{"compound": "solid C16H36N2O2Sb2 (SMILES CC(C)(C)[O][Sb]12=[Sb]([O]C(C)(C)C)([N]1C(C)(C)C)[N]2C(C)(C)C)", "system": "P21/c phase, molecular solid, 2 formula units in each primitive cell", "method": "rev-vdW-DF2", "remark": "this method missed its lab check on differences between like compounds; probably too high, as the crystal has no thermal expansion or disorder", "entropy change from crystal to vapour at 298 K and a pressure of 1 bar [J/(mol K)]": 242}